Computed values

substrate-free HfO₂ film with a thickness of 8 cation layers, cut parallel to the (011) plane of the polar Pca21 crystal, 1 adsorbed H₂O per face in a 37 Å² cell, negative face given 1 H⁺ taken from the positive face, polar direction c by r²SCAN+rVV10 (remark: not checked against measurements; the bare film is only metastable; sensitive to the arrangement of H) => change in ionization potential relative to the bare film (from the bulk VBM, averaged over both surfaces) 0.97 eV
free-standing rock-salt (Fm-3m) GaN(110) slab with 10 cation layers, 2×2 slab, coverage of 3 H₂O per 50 Å² on each face by one-shot HSE06 on r²SCAN+rVV10 orbitals and geometries (remark: not checked against measurements; the film's outer layers changed phase; the bare film is only metastable; sensitive to the arrangement of H) => change in ionization potential relative to the bare film (from the bulk VBM, averaged over both surfaces) -1.46 eV
substrate-free Hf₀.₅Zr₀.₅O₂ film with a thickness of 6 cation layers, cut parallel to the (011) plane of the polar Pca21 crystal, spontaneous polarization along c, Hf/Zr/Hf/Zr plane sequence, 3 H₂O/37 Å² adsorbed on each face, 1 H⁺/37 Å² shifted from the + face to the − face by HSE06 on r²SCAN+rVV10 geometries (remark: not checked against measurements; the bare film is only metastable; some molecules are loosely bound and turn easily; sensitive to the arrangement of H) => change in ionization potential relative to the bare film (from the bulk VBM, averaged over both surfaces) -0.28 eV
unsupported 6-cation-layer slab model of the rutile (P42/mnm) GeO₂ (100) surface, 2×2 slab, coverage of 3 H₂O per 51 Å² on each face by one-shot HSE06 on r²SCAN+rVV10 orbitals and geometries (remark: not checked against measurements; sensitive to the arrangement of H) => change in ionization potential relative to the bare film (from the bulk VBM, averaged over both surfaces) -1.87 eV
substrate-free ZrO₂ film with a thickness of 8 cation layers, cut parallel to the (101) plane of the polar Pca21 crystal, slab at -1.5% equibiaxial strain, polar axis along [001], coverage of 1 OH⁻ (positive face) and 1 H⁺ (negative face) per 36 Å² by one-shot HSE06 on r²SCAN+rVV10 orbitals and geometries (remark: not checked against measurements; the bare film is only metastable; sensitive to the arrangement of H) => change in ionization potential relative to the bare film (from the bulk VBM, averaged over both surfaces) -0.37 eV